{"compound": "VInSbF₆", "space_group": "#143", "method": "N12-SX", "calculated band gap [eV]": 2.43}
{"compound": "InGa₅ScSb₇", "space_group": "#160", "system": "using the InGa₅AlSb₇ cell parameters", "method": "HSE06 hybrid DFT", "calculated band gap [eV]": 0.76}